Simulation summary

[DFT-PBEsol] rock-salt HfN (No. 225): modulus of rigidity (G) = 167 GPa, tensile modulus = 419 GPa [measured: shear modulus 174 GPa (rock salt), Young's modulus 530 GPa (fcc)]
[DFT (r2SCAN)] ZrV2N (No. 129): modulus of rigidity (G) = 92 GPa, tensile modulus = 237 GPa